4H-SiC, substitutional zirconium impurity at the silicon site, 4H structure, k site of the Si sublattice, charge state 0, n_def = 1e20 cm⁻³, isotropic average / PBEsol (partly with r2SCAN force constants) + T-matrix and Boltzmann transport (remark: the same calculation in r2SCAN missed its lab check; from a small supercell, whose images affect the defect strongly) / κ_lat at 300 K with the defects modeled as pure mass disorder 189 W m⁻¹ K⁻¹ / κ_lat at 300 K with the defect modeled as a pure force-constant perturbation 217 W m⁻¹ K⁻¹
amorphous indium gallium zinc oxide with an atomic ratio of In:Ga:Zn = 10:1:1, O atom (bonded to 4 In at 2.11 to 2.39 Å), quenched structure 1, no defects / LAK on r2SCAN geometries (remark: such values missed their lab check; a learned potential made the glass) / ¹⁷O quadrupole coupling C_Q (eQV_zz/h) 3.08 MHz
fully strained (unrelaxed in-plane) epitaxial Ag layer on Pd(100), 1 monolayer / r2SCAN+rVV10 (remark: the program warned about an electronic state; the slab's magnetism may be an artefact) / Φ 4.48 eV / minimum first-layer–substrate Pd distance 2.81 Å / net atomic charge from Bader analysis, per first-layer atom 0.06 e / layer-resolved Hirshfeld spin moment per atom of the top layer, absolute value 0.00 μB / d-band center of the topmost atomic layer (EF = 0) -4.01 eV
the aqueous cleavage of the Si-C bond of SiF3-CH(SiH3)2 (a cluster model of SiC or SiCO) by water, 3 further explicit waters, in pure water, associative path / r2SCAN-D4/SMD//B3LYP-D4 (remark: this method missed its lab check) / Δ‡G at 25 °C (greatest increase from the reactants or any preceding local minimum) 127.5 kJ mol⁻¹ / lg(k/s⁻¹) per bond from Eyring theory in pure H2O at 25 °C -9.5
restructured bare (001) surface of monoclinic HfO2 following uptake of 2.8 HBr per nm², surface unit cell of 1.05 nm² / r2SCAN+rVV10 / mean QTAIM (Bader) atomic charge of added H bonded to 1 O 0.62 e / mean H-O bond length for added hydrogen bonded to 1 O 0.979 Å
amorphous organosilicate dielectric (SiCOH) containing one -CH3 group per silicon atom (simulated as Si22C22O33H66), one CO2 molecule, lowest-energy site in one cell, centered 2.34 Å from the nearest atom of the pristine glass, shortest contact O–H 2.45 Å / PBE0-D3(BJ) on r2SCAN+rVV10 geometries (remark: not checked against measurements; the glass is a bond-switching model) / incorporation energy relative to the isolated gas species (negative if bound) -0.31 eV
bare (0001)-oriented α-Al2O3 substrate, ordered monolayer of the amine C10H6F17N (R-NH2 → RNH2*, R = 1H,1H,2H,2H-perfluorodecyl), 2.56 × 10¹⁴ molecules/cm², 1 per cell / rev-vdW-DF2 (remark: this kind of calculation missed its lab check) / monolayer thickness (top atom of the uncoated surface to top atom of the molecules, excluding H) 10.4 Å
isolated neutral Hf–W atom pair, lowest unrestricted SCF solution located / scalar-relativistic ωB97M-V (remark: unlike r2SCAN's) / number of unpaired electrons (nα − nβ) at r = 0.45 Å 4
OH-Si(111) (every atop Si site bearing one OH), etch step (*Si)3Si(OH) + HCl(g) → (*Si)3SiCl + H2O(g) (HCl replacing OH), 1.15 nm² supercell / HSE06-D3(BJ)//r2SCAN+rVV10 (remark: r2SCAN+rVV10 missed its lab check on barriers; a higher saddle may lie on the way; a lower path may exist; the saddle covers only a later part of the step) / activation energy Ea referenced to the path's starting point 0.62 eV / barrier height relative to the separated reactants 0.08 eV
quartz (SiO2) (P3221), substitutional zirconium impurity at the silicon site / DFT (r2SCAN) / Q_Bader(Zr), q = 0 2.66 e / Q_Bader(Zr), q = -2 2.52 e
GeSi3 (P-4m2), substitutional boron impurity at the germanium site, atomically ordered alloy / r2SCAN with HSE06 band edges (remark: this method missed its lab check) / highest stable charge q 0.00 e / q_min (lowest stable charge state) -1 e
F-43m GaAs containing 6.9×10²⁰ cm⁻³ of C_As defects (3.12% of As sites), neutral dopants in a periodic supercell, undoped r2SCAN lattice parameters, without SOC / DFT (r2SCAN) (remark: the same calculation in HSE06 missed its lab check) / increase in the optical absorption threshold energy 0.242 eV / optical effective mass of the valence-band holes 0.420 m_0 / intraband plasma frequency 1.50 eV